Computed values

Q: What does r²SCAN give for a two-dimensional structure of W$_{3}$S$_{5}$Se (uniaxial strain ε$_{xx}$ = +2.25%, x ∥ shortest lattice vector)?
A: The lateral strain ε$_{lat}$ (in-plane) is -0.522 %.

Q: What does PBE give for NbTaLi$_{2}$O$_{6}$ (R$\bar{3}$, #148) (-1.5% isotropic strain within the (0001) plane)?
A: The cell length a is 5.132 angstrom, the c is 14.00 angstrom, the calculated density is 5.985 g/cc, the nearest-neighbor distance averaged over all atoms is 1.975 angstrom, the minimum first-shell coordination distance d$_{min}$ of Ta is 1.995 angstrom and the first-shell Ta bond distance (max.) is 1.995 angstrom.